First-principles data

compound	symmetry	system	theory	remark	result
NbPb2	P6222	-	r2SCAN+rVV10	-	DOS near E_F (about ±0.4 eV) 0.543 states/eV per atom
IrO2	P42/mnm	neutral Ir vacancy, 24-atom cell	DFT (PBEsol)	-	DOS near E_F (about ±0.4 eV) 0.533 states/eV per atom
A15 Zr3Sn	-	neutral tin-on-zirconium antisite defect, 32-atom cell	DFT (PBEsol)	-	DOS near E_F (about ±0.4 eV) 1.150 states/eV per atom
ZrSeTe	P-6m2	-	MS2	doubtful: the average over energy may be far from the value at the Fermi level itself, and can even change the other way	DOS near E_F (about ±0.4 eV) 0.469 states/eV per atom
In2GaTe3	Immm	neutral tellurium-on-indium antisite defect, 30-atom cell	DFT (PBE)	-	DOS near E_F (about ±0.4 eV) 0.429 states/eV per atom
1T-TiSe2	P-3m1	neutral Li interstitial, under -3.6% of biaxial strain in the (0001) plane, 27-atom cell	rev-vdW-DF2	-	DOS near E_F (about ±0.4 eV) 0.359 states/eV per atom
Hf2Ta3C5	R-3m	O substituting for C (site 2 of 3), 20% O	DFT (PBEsol)	-	DOS near E_F (about ±0.4 eV) 0.349 states/eV per atom
RuIr	R-3m	nickel on the ruthenium site, 1 in 16	DFT (r2SCAN)	-	DOS near E_F (about ±0.4 eV) 0.926 states/eV per atom
fluorite-type CoSi2	Fm-3m	-	DFT (r2SCAN)	-	DOS near E_F (about ±0.4 eV) 0.342 states/eV per atom
TaRe	Cmmm	scandium on the tantalum site, 1 in 16	DFT (PBE)	-	DOS near E_F (about ±0.4 eV) 0.495 states/eV per atom
ordered Hf0.5Zr0.5N	I41/amd	neutral vacancy on the nitrogen sublattice, 32-atom cell	DFT (PBE)	-	DOS near E_F (about ±0.4 eV) 0.327 states/eV per atom
Nb4VC2N3	P-6m2	manganese on the vanadium site, 1 in 4	DFT (PBE)	-	DOS near E_F (about ±0.4 eV) 0.426 states/eV per atom; electron spin polarization in an energy window around E_F -6.67 %; total spin magnetic moment of the cell 1.392 μ_B; largest atomic spin magnetic moment 0.706 μ_B